DFT results

chlorine-terminated silicon (100) in the 2×1 reconstruction (one Cl at each end of every dimer), one impact of a neutral 50 eV Xe atom, incident along the normal, aimed at a point 0.1 Å from the highest Si atom, on a line that passes 0.75 Å from Cl 1.9 Å above the top and 0.10 Å from Si at the top, slab at 0 K, depths below the host's highest atom, negative above it by r2SCAN molecular dynamics (remark: one trajectory, not a mean) => E_k(projectile) at t = 1.3 fs 50.02 eV, E_k(projectile) at t = 8.9 fs 49.94 eV, E_k(projectile) at t = 16.5 fs 49.17 eV, E_k(projectile) at t = 24.2 fs 44.92 eV, E_k(projectile) at t = 32.7 fs 32.43 eV, E_k(projectile) at t = 43.6 fs 21.84 eV
amorphous SiO2 with fluorine, reconstructed, one impact of a neutral 25 eV Ar atom, incident along the normal, aimed at a point 0.1 Å from the highest atom, which is F, on a line that passes 0.10 Å from F 0.8 Å above the top and 1.02 Å from Si 0.4 Å below the top, slab at 0 K, depths below the host's highest atom, negative above it by r2SCAN molecular dynamics (remark: the total energy wasn't well conserved; one trajectory, not a mean; a learned potential made the glass) => E_k(projectile) at t = 109.3 fs 0.66 eV, E_k(projectile) at t = 309.9 fs 0.76 eV, E_k(projectile) at t = 513.9 fs 0.32 eV, E_k(projectile) at t = 708.9 fs 0.56 eV, E_k(projectile) at t = 945.9 fs 0.54 eV
rearranged form of amorphous Si3N4 with F and NH, one impact of a neutral 5 eV H atom, incident along the normal, aimed at a point 0.1 Å from the highest Si atom, on a line that passes 0.69 Å from F 0.6 Å above the top and 0.10 Å from Si 0.8 Å below the top, slab at 0 K, depths below the host's highest atom, negative above it by r2SCAN molecular dynamics (remark: the total energy wasn't well conserved; one trajectory, not a mean; a learned potential made the glass) => E_k(projectile) at t = 0.3 fs 5.01 eV, E_k(projectile) at t = 2.3 fs 4.97 eV, E_k(projectile) at t = 4.4 fs 4.65 eV, E_k(projectile) at t = 6.6 fs 3.29 eV, E_k(projectile) at t = 9.5 fs 2.14 eV, E_k(projectile) at t = 12.3 fs 3.48 eV
unterminated amorphous InGaZnO4, one impact of a neutral 5 eV F atom, incident along the normal, aimed at a point 0.1 Å from the highest In atom, on a line that passes 1.69 Å from O at the top and 0.10 Å from In 1.2 Å below the top, slab at 0 K, depths below the host's highest atom, negative above it by r2SCAN molecular dynamics (remark: the total energy wasn't well conserved; one trajectory, not a mean; a learned potential made the glass) => E_k(projectile) at t = 56.4 fs 1.60 eV, E_k(projectile) at t = 74.4 fs 1.17 eV
reconstructed clean m-HfO2(001) surface, one impact of a neutral 25 eV Ar atom, incident along the normal, aimed at a point 0.1 Å from the highest Hf atom, on a line that passes 1.72 Å from O at the top and 0.10 Å from Hf 0.9 Å below the top, slab at 0 K, depths below the host's highest atom, negative above it by r2SCAN molecular dynamics (remark: one trajectory, not a mean) => E_k(projectile) at t = 1.2 fs 25.02 eV, E_k(projectile) at t = 7.1 fs 25.04 eV, E_k(projectile) at t = 13 fs 24.93 eV, E_k(projectile) at t = 18.9 fs 23.85 eV, E_k(projectile) at t = 26.2 fs 12.92 eV, E_k(projectile) at t = 30.2 fs 1.67 eV
clean Si0.5Ge0.5(100)-p(2×2) surface with buckled dimers, one impact of a neutral 15 eV Ar atom, incident along the normal, on a line that passes 0.80 Å from Ge at the top and 1.81 Å from Ge 1.5 Å below the top, slab at 0 K, depths below the host's highest atom, negative above it by r2SCAN molecular dynamics (remark: one trajectory, not a mean) => E_k(projectile) at t = 1.3 fs 15.00 eV, E_k(projectile) at t = 8.9 fs 14.88 eV, E_k(projectile) at t = 16.7 fs 14.19 eV, E_k(projectile) at t = 24.8 fs 11.42 eV, E_k(projectile) at t = 34.8 fs 4.78 eV, E_k(projectile) at t = 37.2 fs 4.01 eV
TiN(100) surface without adsorbates, one impact of a neutral 25 eV Cl atom, incident along the normal, on a line that passes 1.08 Å from N at the top and 1.12 Å from Ti 0.2 Å below the top, slab at 0 K, depths below the host's highest atom, negative above it by r2SCAN molecular dynamics (remark: the total energy wasn't well conserved; one trajectory, not a mean) => E_k(projectile) at t = 41.5 fs 1.06 eV, E_k(projectile) at t = 63.1 fs 1.78 eV, E_k(projectile) at t = 98.7 fs 2.77 eV, E_k(projectile) at t = 128.5 fs 2.94 eV, E_k(projectile) at t = 144.7 fs 2.47 eV, E_k(projectile) at t = 183.3 fs 2.15 eV
self-standing graphene sheet, one impact of a neutral 50 eV Ar atom, incident along the normal, on a line that passes 0.76 Å from C at the top and 0.86 Å from C at the top, slab at 0 K, depths below the host's highest atom, negative above it by r2SCAN molecular dynamics (remark: one trajectory, not a mean) => E_k(projectile) at t = 0.8 fs 50.02 eV, E_k(projectile) at t = 5 fs 49.71 eV, E_k(projectile) at t = 9.2 fs 47.06 eV, E_k(projectile) at t = 13.7 fs 36.32 eV, E_k(projectile) at t = 18 fs 21.06 eV, E_k(projectile) at t = 19.3 fs 17.04 eV